First-principles data

Crystal & System & Functional & Shortest F–Mg bond length, q = +1 [Å] & Δr(F) from the lattice site, q = +1 [Å] \\
\hline
MgO & point defect F$_{\mathrm{O}}$ & HSE & 2.20 & 0.01 \\